DFT results

| compound | space group | theory | result |
|---|---|---|---|
| strontium calcium gold arsenide Sr3CaAu4As4 | C2/m | r2SCAN | mean distance from Sr to its 12 nearest neighbours 3.339 Å; mean distance from Ca to its 12 nearest neighbours 3.286 Å |
| barium strontium copper antimonide BaSrCu2Sb2 | Imm2 | r2SCAN | mean distance from Sr to its 12 nearest neighbours 3.495 Å |